[PET-OMAD-S (machine-learned potential)] CsTlNaYCl6 (F-43m, No. 216): minimum optical phonon frequency ω_min at the Γ point (imaginary modes negative) = -56.67 1/cm
[rVV10] CO2 (carbon dioxide) (P4_2/mnm, No. 136), at a pressure of 4 GPa: minimum optical phonon frequency ω_min at the Γ point (imaginary modes negative) = 146.7 1/cm
[SevenNet-l3i5 (machine-learned potential)] SrScPt2Ga2 (P-3m1): minimum optical phonon frequency ω_min at the Γ point (imaginary modes negative) = 48.71 1/cm
[PBEsol] SrMgAuSi2 (I-4m2, No. 119): minimum optical phonon frequency ω_min at the Γ point (imaginary modes negative) = 86.62 1/cm
[HSEsol] SbCr2AlO6 (R3, No. 146): minimum optical phonon frequency ω_min at the Γ point (imaginary modes negative) = 128.0 1/cm
[PBEsol] YPt2Al (P6_3/mmc, No. 194): minimum optical phonon frequency ω_min at the Γ point (imaginary modes negative) = 66.87 1/cm
[r2SCAN] MgMoO4 (I41/a): minimum optical phonon frequency ω_min at the Γ point (imaginary modes negative) = 96.54 1/cm
[MACE-MPA-0 (machine-learned potential)] V3SnO8 (P2, No. 3): minimum optical phonon frequency ω_min at the Γ point (imaginary modes negative) = -142.2 1/cm
[PBEsol] TiAgSi2 (P4/nmm, No. 129): minimum optical phonon frequency ω_min at the Γ point (imaginary modes negative) = 36.39 1/cm
[PET-OMat-S (machine-learned potential)] Ta5V2 (R-3m): minimum optical phonon frequency ω_min at the Γ point (imaginary modes negative) = 80.70 1/cm
[PET-OMAD-S (machine-learned potential)] NbTiIr6 (P-6m2, No. 187): minimum optical phonon frequency ω_min at the Γ point (imaginary modes negative) = 109.6 1/cm
[PBEsol] SrLaPSe (R3m, No. 160): minimum optical phonon frequency ω_min at the Γ point (imaginary modes negative) = 97.35 1/cm
[PET-OMAD-S+D3(BJ) (machine-learned potential)] Al8N7As (Fmm2): minimum optical phonon frequency ω_min at the Γ point (imaginary modes negative) = 123.3 1/cm
[PET-OMat-S (machine-learned potential)] BaYCu2Si2 (P-3m1, No. 164): minimum optical phonon frequency ω_min at the Γ point (imaginary modes negative) = 69.02 1/cm
[PET-OMat-S+D3(BJ) (machine-learned potential)] C2H6Br5SeTa (Cmc2_1, No. 36): minimum optical phonon frequency ω_min at the Γ point (imaginary modes negative) = 16.89 1/cm
[MACE-MPA-0 (machine-learned potential)] Co4Ru3Al (Cm, No. 8): minimum optical phonon frequency ω_min at the Γ point (imaginary modes negative) = 49.05 1/cm